First-principles data

According to r2SCAN + SOC, p-type carriers in InBa₂O₃Br in P4/nmm, No. 129 has a maximum power factor divided by relaxation time at 300 K of 7.1 ×10¹⁰ W/(m K² s), a maximum power factor divided by relaxation time at 600 K of 13 ×10¹⁰ W/(m K² s) and a maximum power factor divided by relaxation time at 900 K of 22 ×10¹⁰ W/(m K² s).
According to r2SCAN, Cu3TaTeS3 in R3m has a maximum Pockels coefficient r_max of 1.18 pm/V, a (n³r)_max of 20.2 pm/V and a maximum n³r/ε with ε along the applied field of 2.94 pm/V.
According to r2SCAN, Lu₂Ba₂O₅ in Ima2, No. 46 (T = 300 K) has a wavenumber below which modes carry 50% of the heat in a polycrystal with 100 nm grains of 46 1/cm and a wavenumber below which modes carry 90% of the heat in a polycrystal with 100 nm grains of 237 1/cm.
At the HSE06 + SOC level, electrons as charge carriers in In₄IrCa in Pmma, No. 51 shows a 300 K Seebeck coefficient when doped to 1e+18 carriers per cubic centimeter of 1 μV K⁻¹, a 300 K Seebeck coefficient when doped to 1e+19 carriers per cubic centimeter of 1 μV K⁻¹, a 300 K Seebeck coefficient when doped to 1e+20 carriers per cubic centimeter of 1 μV K⁻¹ and a 300 K Seebeck coefficient when doped to 1e+21 carriers per cubic centimeter of 3 μV K⁻¹.